| Formula | Symmetry | System | Functional | Remark | Result |
|---|---|---|---|---|---|
| Sc2Zr2Ag | I4/mmm | - | HSE06 | - | computed VBM–CBM gap 0.0 eV |
| ordered Cs1.5Rb0.5Te | P-4m2 | (001) in-plane biaxial strain of +1.5%, no out-of-plane cell relaxation | r²SCAN+D3(BJ) | without LO-TO splitting | highest optical phonon frequency at Γ 78 cm⁻¹ |
| Cd2MgHg2ZnS6 | Cm | - | HSE06 | - | formation energy -0.8 eV atom⁻¹ |
| Li2CuAsS4 | I-42m | - | WC | - | computed minimum direct energy gap 1.169 eV |